DFT results

GGA-PBEsol gives a Mg-for-Pt substitution in fluorite-type platinum dialuminide (space group Fm-3m) (1 of 8 replaced) a substitution energy E_sub of 3.9 eV.

r2SCAN+rVV10 gives WAl5 (space group P6322) an electronic DOS in a window of about ±0.4 eV centered on the Fermi energy of 0.174 states/eV per atom.

mBEEF gives a Ga-for-Pt substitution in tetragonal CrPtPd6 (space group P4/mmm) (1 of 4 replaced) an electronic DOS in a window of about ±0.4 eV centered on the Fermi energy of 1.177 states/eV per atom, a spin polarization ratio near the Fermi energy of 35.47 % and a maximum atom-resolved spin moment of 3.561 Bohr magnetons.

MS0 predicts that a neutral Te antisite on the Zr site in trigonal ZrPt2S2Te4 (space group P3m1) (supercell size: 36 atoms) has an electronic DOS in a window of about ±0.4 eV centered on the Fermi energy of 0.380 states/eV per atom.

r²SCAN predicts that a (1 0 0) slab of orthorhombic VNbO4 (space group Cmm2) (9.9 Å thick film) has a work function Φ of 4.4 eV.

rVV10 predicts that a 2D slab of monoclinic WV3Se8 (space group Cm) (2-layer slab) (remark: doubtful) has a spin polarization ratio near the Fermi energy of 7.95 %.

HSE gives a (1 0 0) slab of tetragonal GaAl2N3 (space group I-4m2) (6.3 Å thick film) a surface energy per unit area of 2.2 J/m^2.

HSE gives a (001)-oriented slab of RhPtPd4 (film thickness ~13 Å, plane indexed on the ordered lattice, Cu replacing the outermost Pd atoms) a net spin moment of 0.6 μB per atom.

GGA-PBEsol gives a Pt-for-Ir substitution in tetragonal UIr2Ge2 (space group I4/mmm) (1 of 10 replaced) (remark: not the ground state) an electronic DOS in a window of about ±0.4 eV centered on the Fermi energy of 1.525 states/eV per atom, a spin polarization ratio near the Fermi energy of 64.54 %, a net μ_spin per cell of 11.29 Bohr magnetons and a maximum atom-resolved spin moment of 1.975 Bohr magnetons.

OFR2 predicts that a neutral vacancy on the Zn sublattice in tetragonal Ir2Zn2Ga (space group P4/mbm) (30-atom simulation cell, with respect to the elemental phases) (remark: doubtful: it includes the strain energy of another functional's geometry) has an E_form of 1.6 eV.

LAK gives tetragonal Pd9AuIn2 (space group P4/mmm) an electronic DOS in a window of about ±0.4 eV centered on the Fermi energy of 0.730 states/eV per atom.

DFT-LDA predicts that a 2D slab of rhombohedral ZrTe2 (zirconium ditelluride) (space group R-3m) (1 monolayer) has a cleaving energy of 0.2 J/m^2.

DFT-LDA gives a (100)-oriented slab of BaMgIn3 (thickness ≈ 7 Å, Al substituted for the outermost In) a work function Φ of 2.9 eV.

GGA-PBEsol gives a (11-20) slab of trigonal MgCd3STe3 (space group P3m1) (8.9 Å thick film) an E_vac − E_CBM of 3.7 eV.

GGA-PBEsol gives a Na-for-K substitution in a sheet of KOsOBr4 (1 of 4 replaced) a spin polarization ratio near the Fermi energy of -2.83 % and a maximum atom-resolved spin moment of 0.068 Bohr magnetons.

HSE12s predicts that La2Ni3Pd2Au2 (space group Fmm2) has a volume of 18 Å3/atom.

HSE predicts that a (1 0 1) slab of tetragonal MoIr2 (space group I41/amd) (7.6 Å thick film) (remark: doubtful: it includes the strain energy of another functional's geometry) has a surface energy per unit area of 3.6 J/m^2.

vdW-DF-C09 predicts that the (11-20) surface of La2Ni2AsP (space group P-6m2) (8.1 Å film) has an electronic DOS in a window of about ±0.2 eV centered on the Fermi energy of 0.357 states/eV per atom.

BEEF-vdW gives monoclinic CsCuTiSe3 (space group P21/m) a theoretical VBM–CBM gap of 0.2 eV.

GGA-PBEsol predicts that a Nb-for-Ti substitution (15-fold site) in orthorhombic Ti3Pt2Si3 (space group Cmcm) (1 of 18 replaced) has an electronic DOS in a window of about ±0.4 eV centered on the Fermi energy of 0.570 states/eV per atom.

r2SCAN+SOC gives SrPt3Ga4 (space group P4/mmm) an electronic DOS in a window of about ±0.4 eV centered on the Fermi energy of 0.412 states/eV per atom.

r²SCAN gives orthorhombic Nb5Cr (space group Cmmm) a volume of 17 Å3/atom.

GGA-PBEsol gives monoclinic HfLi2Au2Hg (space group Cm) (remark: doubtful: the cell and its end members may not have kept one structure) a mixing enthalpy with respect to C2/m HfAu4Hg and C2/m HfLi4Hg of -221.2 meV atom⁻¹.

r²SCAN gives a neutral Ni antisite on the Zr site in monoclinic ZrNbNiP (space group P21/m) (32-atom simulation cell, with respect to the elemental phases) an E_form of 2.9 eV.

r²SCAN gives a (1 1 0) slab of tetragonal MoCo2Al (space group P4/mmm) (7.6 Å thick film) a surface energy per unit area of 2.9 J/m^2.

HSE predicts that a (10-11) slab of rhombohedral Rh2ZnSn4 (space group R-3m) (7.4 Å thick film) (remark: doubtful: it includes the strain energy of another functional's geometry) has a surface energy per unit area of 0.8 J/m^2.

vdW-DF gives the (010) surface of YSc5P6 (space group C2/m) (11.3 Å film) an electronic DOS in a window of about ±0.2 eV centered on the Fermi energy of 0.234 states/eV per atom.

GGA-PBEsol predicts that monoclinic CsRbPdSe2 (space group C2/m) has an average electronic part of the relative permittivity of 6.580 and a n∞ (orientational average) of 2.565.

HSE gives the (10-10) surface of Sc3FeGa3Sn2 (space group P-62m) (6.0 Å film) a work function Φ of 4.1 eV.

r²SCAN gives a (11-20) slab of rhombohedral vanadium trioxide (4.8 Å thick film) a net spin moment of 0.8 μB per atom.

rVV10 gives Ta2AlC MAX phase (space group P63/mmc) an electronic DOS in a window of about ±0.4 eV centered on the Fermi energy of 0.314 states/eV per atom.

HSE gives a neutral Ti antisite on the Si site in cubic TiSiO4 (titanium orthosilicate) (space group F-43m) (supercell size: 24 atoms) a theoretical largest Eg near the Fermi energy of 5.635 eV and a theoretical energy gap between occupied and unoccupied states of 5.635 eV.